Simulation summary

[r2SCAN-L] Nb-Co-Pt compound NbCo2Pt in No. 123: volume = 13 Å³/atom